the reaction N2H4* → 2 NH2* on Ru(0001) precovered with 1.3 dmbd per nm² (1.59 nm² cell, dmbd: 2,3-dimethylbutadiene) was studied in RPBE//rev-vdW-DF2 (remark: the clean surface's cell may differ in width), where its energy of the transition state less that on the clean surface, both relative to the gas equals 0.39 eV. the reaction Mo(CH2CHCH2)Cp(CO)2* → Mo(CH2CHCH2)(CO)2* + (Cp)* on Mo(321) precovered with 10.8 H per nm² (simulation cell of 1.67 nm² in the surface plane) was studied in optB88-vdW//rev-vdW-DF2 (remark: the same calculation in rev-vdW-DF2 missed its lab check on clean surfaces' barriers; the barrier may be too high, as the path starts above the reactants' lowest state; the clean surface was searched harder than the layer), where its energy of the transition state less that on the clean surface, both relative to the gas equals 2.62 eV.